First-principles data

| formula | symmetry | case | theory | remark | mean outward displacement of first-shell atoms from the defect site [Å] | maximum host-atom displacement [Å] |
|---|---|---|---|---|---|---|
| CrNi6Sb | P4/mmm | neutral Cr vacancy, 32-atom cell | r2SCAN | - | -0.042 | 0.070 |
| MgZn5SSe5 | Cm, No. 8 | neutral vacant Se site (Va_Se) (site 5 of 5), 36-atom cell | r2SCAN | - | -0.280 | 0.677 |
| Pd3Cu5 | Cmmm | neutral Pd vacancy (next to 10 Cu and 2 Pd), 32-atom cell | r2SCAN | - | -0.059 | 0.114 |
| PdAu5In2 intermetallic | Pbam, No. 55 | neutral vacant Au site (Va_Au) (site 2 of 3), 32-atom cell | r2SCAN | - | -0.067 | 0.155 |
| CsAgBr2Cl | I4/mmm, No. 139 | neutral vacant Cl site (Va_Cl), 30-atom cell | PBEsol | - | 0.171 | 0.384 |
| Ba4BiP (barium bismuth phosphide) | P4/mmm, No. 123 | neutral Bi on the Ba site (Bi_Ba), 24-atom cell | r2SCAN | - | -0.182 | 0.865 |
| Hf4BN3 | Pm-3m, No. 221 | neutral vacant B site (Va_B), 32-atom cell | r2SCAN | - | 0.038 | 0.038 |
| Mg3Cd3S2Se4 | Cm, No. 8 | neutral vacant Se site (Va_Se) (site 4 of 4), 36-atom cell | r2SCAN | - | -0.276 | 0.937 |
| PtNi3Si2 (platinum nickel silicide) | P4mm, No. 99 | neutral vacant Si site (Va_Si) (next to 8 Ni and 1 Pt), 24-atom cell | r2SCAN | - | 0.013 | 0.097 |
| RaCdSbF | P4/nmm, No. 129 | neutral Sb on the Cd site (Sb_Cd), 32-atom cell | r2SCAN | - | 0.073 | 0.136 |
| Fe14CoSi | Cmmm | neutral Fe vacancy (site 3 of 6), 32-atom cell | r2SCAN | - | -0.097 | 0.113 |
| zirconium (Zr) | Fm-3m, No. 225 | neutral lattice vacancy (Va_Zr), 27-atom cell | r2SCAN | - | 0.034 | 0.259 |
| Cd3Zn3Se5Te | Cm, No. 8 | neutral Te on the Se site (Te_Se) (site 2 of 5), 36-atom cell | r2SCAN | - | 0.135 | 0.136 |
| ordered CdS0.2Se0.2Te0.6 | Cm, No. 8 | neutral S on the Te site (S_Te) (site 1 of 3), 30-atom cell | r2SCAN | - | -0.218 | 0.228 |
| MgHf4N5 (magnesium hafnium nitride) | I4/m, No. 87 | neutral vacant Hf site (Va_Hf), 30-atom cell | r2SCAN | - | 0.116 | 0.152 |
| Mg2FeRh4Ge | P4/mmm | neutral Mg vacancy (site 2 of 2), 32-atom cell | r2SCAN | - | -0.060 | 0.060 |
| Hf2ZrN4 (hafnium zirconium nitride) | Cmcm, No. 63 | neutral Hf on the Zr site (Hf_Zr), 42-atom cell | r2SCAN | - | -0.015 | 0.022 |
| Zr2FePt9 intermetallic | P4/mmm, No. 123 | neutral Fe on the Pt site (Fe_Pt) (site 4 of 4), 24-atom cell | PBEsol | not the ground state | -0.035 | 0.097 |
| Ni6AuZn5 intermetallic | P2/m, No. 10 | neutral vacant Zn site (Va_Zn) (next to 8 Ni and 4 Zn), 24-atom cell | r2SCAN | - | -0.042 | 0.070 |
| TiMoSi2C4 | P3m1, No. 156 | neutral vacant Si site (Va_Si) (site 2 of 2), 32-atom cell | r2SCAN | - | 0.259 | 0.303 |
| Sc6Pd5In intermetallic | C2/m, No. 12 | neutral vacant Pd site (Va_Pd) (site 1 of 3), 24-atom cell | r2SCAN | - | -0.027 | 0.060 |
| zinc metasilicate (ZnSiO3) | R32, No. 155 | neutral vacant O site (Va_O) (2-fold site), 40-atom cell | r2SCAN | - | 0.138 | 0.281 |
| Hf2FePdCu2Al2 | Pmm2 | neutral Hf vacancy, 32-atom cell | r2SCAN | - | -0.257 | 1.071 |
| Y3Pd12Ag intermetallic | P4/mmm, No. 123 | neutral vacant Pd site (Va_Pd) (site 1 of 5), 32-atom cell | r2SCAN | - | -0.016 | 0.024 |
| Hf2Ni9Sn intermetallic | P4/mmm, No. 123 | neutral vacant Hf site (Va_Hf), 48-atom cell | PBEsol | - | -0.083 | 0.088 |
| Sc8CN3S3 | R-3m, No. 166 | neutral S on the C site (S_C), 60-atom cell | r2SCAN | - | 0.190 | 0.191 |
| Tl2MnSnTe4 (thallium manganese tin telluride) | I-42m, No. 121 | neutral Te on the Sn site (Te_Sn), 32-atom cell | r2SCAN | not the ground state | 0.144 | 0.168 |
| V6MnIn intermetallic | Pm-3, No. 200 | neutral vanadium on the Mn site, 32-atom cell | r2SCAN | - | 0.039 | 0.040 |
| molybdic anhydride (MoO3) | Pnna, No. 52 | neutral vacant Mo site (Va_Mo), 32-atom cell | PBEsol | - | -0.480 | 1.741 |
| Ge2Sb4SeTe7 | Pm | neutral Se-on-Sb antisite (site 1 of 4), 28-atom cell | r2SCAN+rVV10 | - | 0.085 | 0.667 |
| Cd3Hg3S4Te2 | P3m1 | neutral S vacancy (site 1 of 4), 48-atom cell | r2SCAN | - | -0.264 | 0.850 |
| In5AlP4Sb2 | Pmm2, No. 25 | neutral P on the In site (P_In) (next to 2 P and 2 Sb), 24-atom cell | r2SCAN | - | -0.048 | 0.252 |